Simulation summary

Ba5Au4In (space group P4/mmm, #123) was studied in r²SCAN, where its average volume of barium atoms by Bader partitioning equals 28.1 Å³, its average volume of gold atoms by Bader partitioning equals 36.5 Å³ and its average volume of indium atoms by Bader partitioning equals 44.0 Å³. Within r2SCAN+rVV10, VSbS3 (space group Pnma, #62) is found to have an average volume of vanadium atoms by Bader partitioning of 9.7 Å³, an average volume of antimony atoms by Bader partitioning of 21.6 Å³ and an average volume of sulfur atoms by Bader partitioning of 23.8 Å³. Hf6FePt2 (space group Amm2, #38) was studied in r²SCAN, where its average volume of hafnium atoms by Bader partitioning equals 16.2 Å³, its average volume of iron atoms by Bader partitioning equals 19.8 Å³ and its average volume of platinum atoms by Bader partitioning equals 27.1 Å³. WNi4Rh (space group C2/m, #12) was studied in r²SCAN, where its average volume of tungsten atoms by Bader partitioning equals 13.6 Å³, its average volume of nickel atoms by Bader partitioning equals 10.8 Å³ and its average volume of rhodium atoms by Bader partitioning equals 14.4 Å³. Y2Pd5Au5 (space group C2/m, #12) was studied in r²SCAN, where its average volume of yttrium atoms by Bader partitioning equals 13.1 Å³, its average volume of palladium atoms by Bader partitioning equals 17.2 Å³ and its average volume of gold atoms by Bader partitioning equals 19.8 Å³. Ca2PtGe2Si (space group Fmmm, #69) was studied in r²SCAN, where its average volume of calcium atoms by Bader partitioning equals 14.0 Å³, its average volume of platinum atoms by Bader partitioning equals 30.3 Å³, its average volume of germanium atoms by Bader partitioning equals 25.2 Å³ and its average volume of silicon atoms by Bader partitioning equals 20.9 Å³. LaPd4Ga6 (space group P-6m2, #187) was studied in r²SCAN, where its average volume of lanthanum atoms by Bader partitioning equals 21.9 Å³, its average volume of palladium atoms by Bader partitioning equals 19.5 Å³ and its average volume of gallium atoms by Bader partitioning equals 15.0 Å³. Cs2LiMnO4 (space group Cmc21) was studied in r2SCAN+U, where its average volume of cesium atoms by Bader partitioning equals 33.8 Å³, its average volume of lithium atoms by Bader partitioning equals 3.0 Å³, its average volume of manganese atoms by Bader partitioning equals 7.8 Å³ and its average volume of oxygen atoms by Bader partitioning equals 17.5 Å³. Y5AuSb2 (space group Pnma, #62) was studied in r2SCAN+rVV10, where its average volume of yttrium atoms by Bader partitioning equals 19.1 Å³, its average volume of gold atoms by Bader partitioning equals 40.2 Å³ and its average volume of antimony atoms by Bader partitioning equals 41.8 Å³. La2MgNi4Sb3 (space group P-4m2) was studied in r²SCAN, where its average volume of lanthanum atoms by Bader partitioning equals 22.2 Å³, its average volume of magnesium atoms by Bader partitioning equals 6.8 Å³, its average volume of nickel atoms by Bader partitioning equals 17.6 Å³ and its average volume of antimony atoms by Bader partitioning equals 25.5 Å³. Ba2Ca(BO3)2 (space group C2/m) was studied in r²SCAN, where its average volume of barium atoms by Bader partitioning equals 23.1 Å³, its average volume of calcium atoms by Bader partitioning equals 11.3 Å³, its average volume of boron atoms by Bader partitioning equals 1.6 Å³ and its average volume of oxygen atoms by Bader partitioning equals 15.3 Å³. LaPd (space group Cmcm) was studied in r²SCAN, where its average volume of lanthanum atoms by Bader partitioning equals 23.5 Å³ and its average volume of palladium atoms by Bader partitioning equals 27.8 Å³. C16H15NO5 (space group P21) was studied in r2SCAN+rVV10, where its average volume of carbon atoms by Bader partitioning equals 9.5 Å³, its average volume of hydrogen atoms by Bader partitioning equals 6.1 Å³, its average volume of oxygen atoms by Bader partitioning equals 15.9 Å³ and its average volume of nitrogen atoms by Bader partitioning equals 11.3 Å³. NiRh2B2 (space group C2/c, #15) was studied in r²SCAN, where its average volume of nickel atoms by Bader partitioning equals 9.5 Å³, its average volume of rhodium atoms by Bader partitioning equals 13.7 Å³ and its average volume of boron atoms by Bader partitioning equals 6.5 Å³. Cs3La2BiTe6 (space group C2/m) was studied in r2SCAN+rVV10, where its average volume of cesium atoms by Bader partitioning equals 41.1 Å³, its average volume of lanthanum atoms by Bader partitioning equals 24.1 Å³, its average volume of bismuth atoms by Bader partitioning equals 27.2 Å³ and its average volume of tellurium atoms by Bader partitioning equals 51.0 Å³. CsNpVCl6 (space group P312) was studied in r2SCAN+U, where its average volume of cesium atoms by Bader partitioning equals 39.5 Å³, its average volume of neptunium atoms by Bader partitioning equals 21.3 Å³, its average volume of vanadium atoms by Bader partitioning equals 11.7 Å³ and its average volume of chlorine atoms by Bader partitioning equals 33.8 Å³. Within r2SCAN+rVV10, Li2UAt6 (space group P-31m, #162) is found to have an average volume of lithium atoms by Bader partitioning of 4.3 Å³, an average volume of uranium atoms by Bader partitioning of 22.9 Å³ and an average volume of astatine atoms by Bader partitioning of 53.0 Å³. Rb3Ce3ThSe8 (space group R-3m, #166) was studied in r2SCAN+rVV10, where its average volume of rubidium atoms by Bader partitioning equals 29.5 Å³, its average volume of cerium atoms by Bader partitioning equals 21.7 Å³, its average volume of thorium atoms by Bader partitioning equals 22.2 Å³ and its average volume of selenium atoms by Bader partitioning equals 41.0 Å³. Cs4Ga2Se5 (space group P-1, #2) was studied in r2SCAN+rVV10, where its average volume of cesium atoms by Bader partitioning equals 39.3 Å³, its average volume of gallium atoms by Bader partitioning equals 14.5 Å³ and its average volume of selenium atoms by Bader partitioning equals 40.7 Å³. Within r²SCAN, Sr2GaSi3 (space group Pmm2, #25) is found to have an average volume of strontium atoms by Bader partitioning of 19.7 Å³, an average volume of gallium atoms by Bader partitioning of 23.8 Å³ and an average volume of silicon atoms by Bader partitioning of 25.4 Å³. Within r²SCAN, orthorhombic RuB2 is found to have an average volume of ruthenium atoms by Bader partitioning of 12.9 Å³ and an average volume of boron atoms by Bader partitioning of 7.0 Å³. Ca8Rh2Pt (space group Cm, #8) was studied in r²SCAN, where its average volume of calcium atoms by Bader partitioning equals 19.4 Å³, its average volume of rhodium atoms by Bader partitioning equals 57.8 Å³ and its average volume of platinum atoms by Bader partitioning equals 52.4 Å³. Li2CaLuF8 (space group I-4, #82) was studied in r²SCAN, where its average volume of lithium atoms by Bader partitioning equals 3.0 Å³, its average volume of calcium atoms by Bader partitioning equals 11.1 Å³, its average volume of lutetium atoms by Bader partitioning equals 10.7 Å³ and its average volume of fluorine atoms by Bader partitioning equals 14.2 Å³. Within r²SCAN, LaWBO6 (space group P21, #4) is found to have an average volume of lanthanum atoms by Bader partitioning of 17.6 Å³, an average volume of tungsten atoms by Bader partitioning of 10.4 Å³, an average volume of boron atoms by Bader partitioning of 1.4 Å³ and an average volume of oxygen atoms by Bader partitioning of 14.3 Å³. Mg4Au5Ga (space group P4/mmm, #123) was studied in r²SCAN, where its average volume of magnesium atoms by Bader partitioning equals 5.7 Å³, its average volume of gold atoms by Bader partitioning equals 27.5 Å³ and its average volume of gallium atoms by Bader partitioning equals 14.1 Å³. NbNi4Rh (space group F-43m, #216) was studied in r²SCAN, where its average volume of niobium atoms by Bader partitioning equals 12.7 Å³, its average volume of nickel atoms by Bader partitioning equals 10.9 Å³ and its average volume of rhodium atoms by Bader partitioning equals 16.1 Å³. Within r²SCAN, YMgPt4 (space group F-43m, #216) is found to have an average volume of yttrium atoms by Bader partitioning of 14.5 Å³, an average volume of magnesium atoms by Bader partitioning of 6.7 Å³ and an average volume of platinum atoms by Bader partitioning of 21.5 Å³. Y3Pt12Sb (space group P4/mmm, #123) was studied in r²SCAN, where its average volume of yttrium atoms by Bader partitioning equals 12.1 Å³, its average volume of platinum atoms by Bader partitioning equals 18.4 Å³ and its average volume of antimony atoms by Bader partitioning equals 15.1 Å³. Rb2GeSi3O9 (space group P63/m, #176) was studied in r²SCAN, where its average volume of rubidium atoms by Bader partitioning equals 23.7 Å³, its average volume of germanium atoms by Bader partitioning equals 5.8 Å³, its average volume of silicon atoms by Bader partitioning equals 2.8 Å³ and its average volume of oxygen atoms by Bader partitioning equals 15.0 Å³. Within r²SCAN, Pt2B (space group P63/mmc, #194) is found to have an average volume of platinum atoms by Bader partitioning of 16.3 Å³ and an average volume of boron atoms by Bader partitioning of 5.7 Å³. Within r2SCAN+U+rVV10, Cr(NH3)2HP2O7·3H2O (space group P-1, #2) is found to have an average volume of nitrogen atoms by Bader partitioning of 14.4 Å³, an average volume of hydrogen atoms by Bader partitioning of 2.3 Å³, an average volume of chromium atoms by Bader partitioning of 7.9 Å³, an average volume of phosphorus atoms by Bader partitioning of 2.9 Å³ and an average volume of oxygen atoms by Bader partitioning of 16.8 Å³. Within r²SCAN, Ca8Pd5Pt (space group I-4) is found to have an average volume of calcium atoms by Bader partitioning of 14.7 Å³, an average volume of palladium atoms by Bader partitioning of 37.0 Å³ and an average volume of platinum atoms by Bader partitioning of 38.8 Å³.